DFT results

We ran r2SCAN meta-GGA on a Zn atom (neighbours O at 1.95, 1.99 and 2.03 Å; H at 1.65 Å; nearest metal Ga at 2.74 Å; 1.65 Å from the defect) at an O vacancy holding one H (charge -1; as H on metal; the missing O was bonded to 2 Ga and 1 Zn; nearest metals Ga at 1.4 Å, Ga at 1.4 Å, Zn at 1.9 Å, Ga at 3.8 Å and In at 3.8 Å) in reduced-density amorphous InGaZnO4 (ρ = 5.24 g cm⁻³) (remark: not checked against measurements; a learned potential made the glass; metals trap two of the electrons, and in HSE06 such forms are almost never as stable as charge +1; without the cell's charged background, about 0.2 eV higher per unit of positive charge; with the core hole its sign may differ) and found that its initial-state contribution to the Zn 1s binding energy shift from the average over Zn atoms in the defect-free film is 0.47 eV and its change in the atom's initial-state Zn 1s binding energy on introducing the defect is 0.26 eV.
When a Zn atom (bonded to 4 O; 3.81 Å from the defect) at an O vacancy holding one H (charge +1; as H on metal; the missing O was bonded to 4 Zn; nearest metals Zn at 1.7 Å, Zn at 2.1 Å, Zn at 2.8 Å, Zn at 3.2 Å and Zn at 3.6 Å) in amorphous gallium zinc oxide with an atomic Ga:Zn ratio of 1:5 is calculated with r2SCAN meta-GGA (remark: not checked against measurements; a learned potential made the glass; includes a lasting rearrangement of the glass; without the cell's charged background, about 0.2 eV higher per unit of positive charge; with the core hole its sign may differ), the initial-state contribution to the Zn 1s binding energy shift from the average over Zn atoms in the defect-free film is -0.23 eV and the change in the atom's initial-state Zn 1s binding energy on introducing the defect is -0.09 eV.
When a Zn atom (bonded to 5 O; 3.74 Å from the defect) at an O vacancy (charge +2; the missing O was bonded to 2 Ga and 1 Zn; nearest metals Ga at 1.8 Å, Zn at 2.0 Å, Ga at 2.7 Å, Zn at 3.0 Å and Zn at 3.5 Å) in amorphous In-Ga-Zn oxide (In:Ga:Zn = 1:3:6) is calculated with r2SCAN meta-GGA (remark: not checked against measurements; a learned potential made the glass; includes a lasting rearrangement of the glass; without the cell's charged background, about 0.2 eV higher per unit of positive charge; with the core hole its sign may differ), the initial-state contribution to the Zn 1s binding energy shift from the average over Zn atoms in the defect-free film is -0.08 eV and the change in the atom's initial-state Zn 1s binding energy on introducing the defect is -0.10 eV.
When a Zn atom (bonded to 4 O; 3.96 Å from the defect) at interstitial H (charge -1; as a hydroxyl; nearest metals Zn at 2.2 Å, Zn at 2.3 Å, In at 2.5 Å, In at 2.6 Å and In at 2.6 Å) in amorphous indium zinc oxide with an atomic In:Zn ratio of 1:3 is calculated with r2SCAN meta-GGA (remark: not checked against measurements; a learned potential made the glass; it may ionize in a larger cell; metals trap two of the electrons, and in HSE06 such forms are almost never as stable as charge +1; includes a lasting rearrangement of the glass; without the cell's charged background, about 0.2 eV higher per unit of positive charge; with the core hole its sign may differ), the initial-state contribution to the Zn 1s binding energy shift from the average over Zn atoms in the defect-free film is 0.03 eV and the change in the atom's initial-state Zn 1s binding energy on introducing the defect is -0.06 eV.
We ran r2SCAN meta-GGA on a Zn atom (bonded to 5 O; 3.81 Å from the defect) at an O vacancy holding one H (charge +1; as H on metal; the missing O was bonded to 3 In and 1 Zn; nearest metals Zn at 1.9 Å, In at 2.2 Å, In at 2.6 Å, In at 2.7 Å and Zn at 2.7 Å) in amorphous indium zinc oxide with an atomic In:Zn ratio of 1:1 (remark: not checked against measurements; a learned potential made the glass; without the cell's charged background, about 0.2 eV higher per unit of positive charge; with the core hole its sign may differ) and found that its initial-state contribution to the Zn 1s binding energy shift from the average over Zn atoms in the defect-free film is 0.18 eV and its change in the atom's initial-state Zn 1s binding energy on introducing the defect is 0.16 eV.
When a Zn atom (bonded to 4 O; 3.39 Å from the defect) at interstitial H (charge -1; as H on metal; nearest metals Zn at 1.5 Å, In at 2.2 Å, Zn at 2.5 Å, In at 2.6 Å and Zn at 2.8 Å) in amorphous indium zinc oxide with an atomic In:Zn ratio of 1:2 is calculated with r2SCAN meta-GGA (remark: not checked against measurements; a learned potential made the glass; usually not the lowest form at this charge; includes a lasting rearrangement of the glass; without the cell's charged background, about 0.2 eV higher per unit of positive charge; with the core hole its sign may differ), the initial-state contribution to the Zn 1s binding energy shift from the average over Zn atoms in the defect-free film is -0.39 eV and the change in the atom's initial-state Zn 1s binding energy on introducing the defect is 0.12 eV.
When a Zn atom (bonded to 4 O; 3.39 Å from the defect) at interstitial H (charge -1; as H on metal; nearest metals In at 1.8 Å, In at 2.1 Å, In at 2.7 Å, Zn at 3.1 Å and Zn at 3.4 Å) in amorphous In-Zn oxide (In:Zn = 2:1) is calculated with r2SCAN meta-GGA (remark: not checked against measurements; a learned potential made the glass; usually not the lowest form at this charge; without the cell's charged background, about 0.2 eV higher per unit of positive charge; with the core hole its sign may differ), the initial-state contribution to the Zn 1s binding energy shift from the average over Zn atoms in the defect-free film is 0.39 eV and the change in the atom's initial-state Zn 1s binding energy on introducing the defect is 0.11 eV.
We ran r2SCAN meta-GGA on a Zn atom (bonded to 4 O; 3.79 Å from the defect) at interstitial H (charge +1; as a hydroxyl; nearest metals Zn at 2.6 Å, In at 2.6 Å, In at 2.8 Å, Zn at 2.8 Å and Ga at 3.0 Å) in amorphous InGaZnO_x (In/Ga/Zn molar ratio 1/1/2) (remark: not checked against measurements; a learned potential made the glass; without the cell's charged background, about 0.2 eV higher per unit of positive charge; with the core hole its sign may differ) and found that its initial-state contribution to the Zn 1s binding energy shift from the average over Zn atoms in the defect-free film is -0.46 eV and its change in the atom's initial-state Zn 1s binding energy on introducing the defect is -0.34 eV.
We ran r2SCAN meta-GGA on a Zn atom (bonded to 4 O; 2.61 Å from the defect) at interstitial H (charge -1; as a hydroxyl; nearest metals In at 2.6 Å, Zn at 2.6 Å, In at 2.6 Å, In at 2.6 Å and Zn at 2.7 Å) in amorphous In-Ga-Zn oxide (In:Ga:Zn = 2:1:1) (remark: not checked against measurements; a learned potential made the glass; it may ionize in a larger cell; metals trap two of the electrons, and in HSE06 such forms are almost never as stable as charge +1; without the cell's charged background, about 0.2 eV higher per unit of positive charge; with the core hole its sign may differ) and found that its initial-state contribution to the Zn 1s binding energy shift from the average over Zn atoms in the defect-free film is 0.42 eV and its change in the atom's initial-state Zn 1s binding energy on introducing the defect is 0.20 eV.
We ran r2SCAN meta-GGA on a Zn atom (bonded to 4 O; 2.69 Å from the defect) at interstitial H (charge +1; as a hydroxyl; nearest metals Zn at 2.4 Å, Zn at 2.4 Å, Zn at 2.5 Å, Zn at 2.7 Å and Zn at 2.8 Å) in amorphous InGaZnO_x (In/Ga/Zn molar ratio 1/1/4) (remark: not checked against measurements; a learned potential made the glass; without the cell's charged background, about 0.2 eV higher per unit of positive charge; with the core hole its sign may differ) and found that its initial-state contribution to the Zn 1s binding energy shift from the average over Zn atoms in the defect-free film is 0.04 eV and its change in the atom's initial-state Zn 1s binding energy on introducing the defect is 0.21 eV.
When a Zn atom (bonded to 4 O; 3.46 Å from the defect) at interstitial H (charge -1; as a hydroxyl; nearest metals Ga at 2.4 Å, Zn at 2.4 Å, Zn at 2.7 Å, Zn at 3.1 Å and Zn at 3.2 Å) in amorphous gallium zinc oxide with an atomic Ga:Zn ratio of 1:1 is calculated with r2SCAN meta-GGA (remark: not checked against measurements; a learned potential made the glass; metals trap two of the electrons, and in HSE06 such forms are almost never as stable as charge +1; includes a lasting rearrangement of the glass; without the cell's charged background, about 0.2 eV higher per unit of positive charge; with the core hole its sign may differ), the initial-state contribution to the Zn 1s binding energy shift from the average over Zn atoms in the defect-free film is -0.06 eV and the change in the atom's initial-state Zn 1s binding energy on introducing the defect is 0.08 eV.
When a Zn atom (bonded to 4 O and 1 H; to 4 O without the defect; 1.76 Å from the defect) at interstitial H (charge -1; as H on metal; nearest metals Ga at 1.6 Å, Zn at 1.8 Å, Ga at 3.0 Å, Ga at 3.3 Å and Zn at 3.4 Å) in amorphous InGaZnO_x (In/Ga/Zn molar ratio 1/3/2) is calculated with r2SCAN meta-GGA (remark: not checked against measurements; a learned potential made the glass; usually not the lowest form at this charge; without the cell's charged background, about 0.2 eV higher per unit of positive charge; with the core hole its sign may differ), the initial-state contribution to the Zn 1s binding energy shift from the average over Zn atoms in the defect-free film is -0.05 eV and the change in the atom's initial-state Zn 1s binding energy on introducing the defect is -0.01 eV.
When a Zn atom (bonded to 4 O; 2.45 Å from the defect) at an O vacancy holding one H (charge +1; as H on metal; the missing O was bonded to 2 Ga and 2 Zn; nearest metals Ga at 1.7 Å, Zn at 2.5 Å, Zn at 2.7 Å, Zn at 3.4 Å and Ga at 3.6 Å) in amorphous Ga-Zn oxide (Ga:Zn = 1:2) is calculated with r2SCAN meta-GGA (remark: not checked against measurements; a learned potential made the glass; includes a lasting rearrangement of the glass; without the cell's charged background, about 0.2 eV higher per unit of positive charge; with the core hole its sign may differ), the initial-state contribution to the Zn 1s binding energy shift from the average over Zn atoms in the defect-free film is -0.14 eV and the change in the atom's initial-state Zn 1s binding energy on introducing the defect is -0.09 eV.
When a Zn atom (bonded to 4 O; 3.24 Å from the defect) at interstitial H (charge +1; as a hydroxyl; nearest metals Zn at 2.3 Å, Zn at 2.5 Å, Zn at 2.5 Å, In at 2.6 Å and In at 2.7 Å) in amorphous In-Ga-Zn oxide (In:Ga:Zn = 3:1:2) is calculated with r2SCAN meta-GGA (remark: not checked against measurements; a learned potential made the glass; without the cell's charged background, about 0.2 eV higher per unit of positive charge; with the core hole its sign may differ), the initial-state contribution to the Zn 1s binding energy shift from the average over Zn atoms in the defect-free film is -0.25 eV and the change in the atom's initial-state Zn 1s binding energy on introducing the defect is -0.10 eV.
When a Zn atom (bonded to 4 O; 3.20 Å from the defect) at interstitial H (charge -1; as a hydroxyl; nearest metals Zn at 2.2 Å, In at 2.4 Å, In at 2.6 Å, Ga at 2.7 Å and Zn at 3.2 Å) in amorphous InGaZnO_x (In/Ga/Zn molar ratio 4/1/1) is calculated with r2SCAN meta-GGA (remark: not checked against measurements; a learned potential made the glass; the structure isn't a minimum in HSE06; metals trap two of the electrons, and in HSE06 such forms are almost never as stable as charge +1; includes a lasting rearrangement of the glass; without the cell's charged background, about 0.2 eV higher per unit of positive charge; with the core hole its sign may differ), the initial-state contribution to the Zn 1s binding energy shift from the average over Zn atoms in the defect-free film is -0.18 eV and the change in the atom's initial-state Zn 1s binding energy on introducing the defect is -0.07 eV.
When a Zn atom (bonded to 4 O; 3.42 Å from the defect) at an O vacancy holding one H (charge -1; as H on metal; the missing O was bonded to 2 In and 2 Ga; nearest metals In at 1.5 Å, Zn at 1.7 Å, In at 2.3 Å, Ga at 2.8 Å and Ga at 3.7 Å) in amorphous InGaZnO_x (In/Ga/Zn molar ratio 4/2/3) is calculated with r2SCAN meta-GGA (remark: not checked against measurements; a learned potential made the glass; metals trap two of the electrons, and in HSE06 such forms are almost never as stable as charge +1; without the cell's charged background, about 0.2 eV higher per unit of positive charge; with the core hole its sign may differ), the initial-state contribution to the Zn 1s binding energy shift from the average over Zn atoms in the defect-free film is 0.16 eV and the change in the atom's initial-state Zn 1s binding energy on introducing the defect is 0.21 eV.